Task: estimate the PET-OMat-S (machine-learned potential) result for monoclinic RbVCl6 in C2/m (remark: doubtful: it relaxed to a cell whose proportions differ from the given one's by over 8%; without LO-TO splitting).
Answer: highest optical phonon frequency at Γ 343 cm-1

Task: estimate the HSE06 result for monoclinic InB3N4 in Pm (remark: without LO-TO splitting).
Answer: highest optical phonon frequency at Γ 1261 cm-1